Calculations on CaSiP2O8 (C2/c) (-3.6% uniaxial strain along [001]) with r²SCAN yield a largest P–ligand distance in the first coordination shell of 1.552 Å and an average strain perpendicular to the loading direction of 0.665 %.